Task: estimate the rev-vdW-DF2 result for H in place of one Ir atom 0.3 Å below the Al/Ir-terminated IrAl(110) surface (H sits at the side of the vacancy, whose formation is included).
Answer: Δz of H from the topmost clean-surface atoms (positive outward) 1.03 angstrom, H offset from the lattice site 2.36 angstrom, H–Ir nearest-neighbour distance 1.69 angstrom, H–Al nearest-neighbour distance 2.02 angstrom, QTAIM charge of H -0.31 e and largest shift in a host atom's position 0.15 angstrom

Q: What does rev-vdW-DF2 give for atomic H on the stepped Ir(211) surface (7 H adatoms per cell (9.6 nm⁻²), the most weakly bound one in its preferred site while the rest remain adsorbed)?
A: The Δz of H from the topmost clean-surface atoms (positive outward) is 0.31 angstrom, the H–Ir nearest-neighbour distance is 1.78 angstrom, the r(H···H) to the closest other H in the layer is 2.26 angstrom and the QTAIM charge of H is -0.08 e.

Task: estimate the rev-vdW-DF2 result for Al/Sc-terminated Al3Sc(111) with H in a subsurface interstitial position (H coverage 10.3 atoms/nm² (9 per cell), most weakly bound atom at its most stable site 2.15–4.3 Å below the surface, the rest staying adsorbed).
Answer: Δz of H from the topmost clean-surface atoms (positive outward) -3.73 angstrom, H–Al nearest-neighbour distance 1.81 angstrom, H–Sc nearest-neighbour distance 2.06 angstrom, r(H···H) to the closest other H in the layer 4.69 angstrom and QTAIM charge of H -0.97 e

Task: estimate the rev-vdW-DF2 result for H in place of one Rh atom in the top plane of the Rh(111) surface (H sits at the side of the vacancy, whose formation is included).
Answer: Δz of H from the topmost clean-surface atoms (positive outward) 0.82 angstrom, H offset from the lattice site 1.78 angstrom, H–Rh nearest-neighbour distance 1.76 angstrom, QTAIM charge of H -0.14 e and largest shift in a host atom's position 0.04 angstrom

Q: What does rev-vdW-DF2 give for subsurface interstitial H under the ferromagnetic Co(0001) surface (2.1 H/nm², most stable site at a depth of 2.15–4.3 Å)?
A: The Δz of H from the topmost clean-surface atoms (positive outward) is -2.96 angstrom, the H–Co nearest-neighbour distance is 1.78 angstrom, the QTAIM charge of H is -0.24 e and the change in the slab's magnetic moment is -0.6 μB.

Task: estimate the rev-vdW-DF2 result for subsurface H_i in WSi2(112) (tetragonal, Si termination) (9.7 H/nm² adlayer (8 per cell), weakest-bound atom placed in its most stable position at most 2.15 Å beneath the surface, all others adsorbed).
Answer: Δz of H from the topmost clean-surface atoms (positive outward) -2.79 angstrom, H–Si nearest-neighbour distance 1.78 angstrom, H–W nearest-neighbour distance 1.79 angstrom, r(H···H) to the closest other H in the layer 4.31 angstrom and QTAIM charge of H -0.53 e

Q: What does rev-vdW-DF2 give for the H_Si defect 4.4 Å beneath the Co/Si-terminated (100) surface of CoSi (H sits at the side of the vacancy, whose formation is included)?
A: The Δz of H from the topmost clean-surface atoms (positive outward) is -4.98 angstrom, the H offset from the lattice site is 1.02 angstrom, the H–Co nearest-neighbour distance is 1.72 angstrom, the QTAIM charge of H is -0.16 e and the largest shift in a host atom's position is 0.11 angstrom.

Task: estimate the rev-vdW-DF2 result for H absorbed interstitially just under the Si-terminated TaSi2(10-12) surface (1.0 H/nm², most stable site at a depth of 2.15–4.3 Å).
Answer: Δz of H from the topmost clean-surface atoms (positive outward) -3.49 angstrom, H–Si nearest-neighbour distance 1.90 angstrom, H–Ta nearest-neighbour distance 1.91 angstrom and QTAIM charge of H -0.52 e

Task: estimate the rev-vdW-DF2 result for the transition state for diffusion of H into the Co/Si-terminated CoSi2(110) surface (1.2 H atoms/nm², between its most stable site on the surface and that up to 2.15 Å deep).
Answer: Δz of H from the topmost clean-surface atoms (positive outward) -0.70 angstrom, H–Co nearest-neighbour distance 1.56 angstrom, H–Si nearest-neighbour distance 1.88 angstrom and QTAIM charge of H -0.25 e

Task: estimate the rev-vdW-DF2 result for the transition state for diffusion of H into the Ru/Si-terminated CsCl-type RuSi(110) surface (θ_H = 1.4 atoms/nm², between the lowest surface minimum and the lowest subsurface minimum at depth ≤ 2.15 Å).
Answer: Δz of H from the topmost clean-surface atoms (positive outward) -0.01 angstrom, H–Si nearest-neighbour distance 1.83 angstrom, H–Ru nearest-neighbour distance 1.92 angstrom and QTAIM charge of H -0.36 e

Q: What does rev-vdW-DF2 give for subsurface interstitial H under the Al/Ni-terminated NiAl(110) surface (the most weakly bound atom of an adsorbed layer of 10.0 H atoms/nm² (7 per cell), with the others left on the surface, most stable site up to 2.15 Å deep)?
A: The Δz of H from the topmost clean-surface atoms (positive outward) is -2.10 angstrom, the H–Ni nearest-neighbour distance is 1.60 angstrom, the r(H···H) to the closest other H in the layer is 3.76 angstrom and the QTAIM charge of H is -0.61 e.

Task: estimate the rev-vdW-DF2 result for H* on Cu(111) (2.0 × 10¹⁴ H atoms/cm², lowest-energy position).
Answer: Δz of H from the topmost clean-surface atoms (positive outward) 0.99 angstrom, H–Cu nearest-neighbour distance 1.74 angstrom and QTAIM charge of H -0.25 e